Simulation summary

When tapiolite-(Mn) (manganese tantalate) is calculated with r2SCAN+U, the calculated min. direct gap is 2.32 eV and the calculated band gap including spin-orbit coupling is 2.31 eV.

We ran HSE06 on C$_{15}$H$_{7}$F$_{3}$N$_{2}$OS (P-1) and found that its calculated min. direct gap is 3.72 eV and its calculated band gap including spin-orbit coupling is 3.70 eV.

When Cu$_{2}$Mn$_{2}$O$_{7}$ (C2/c) is calculated with r2SCAN+U, the calculated min. direct gap is 1.02 eV.

When ClN$_{3}$Nd$_{6}$S$_{4}$ (Pnma) is calculated with HSE06 (remark: 4f levels left out), the calculated min. direct gap is 1.97 eV.